DFT results

1. YPd$_{5}$Ga$_{2}$ (I4/mmm): DFT-r2SCAN plasma frequency 3.90 eV, v$_{F}$,rms 6.34 ×10⁵ m/s, resistivity–mean free path product (ρλ) 22.0 ×10⁻¹⁶ Ω m², minimum unscreened plasma frequency 3.07 eV, plasma frequency along the direction where it is highest 4.26 eV, figure of merit ρλ along the optimal transport axis 18.3 ×10⁻¹⁶ Ω m²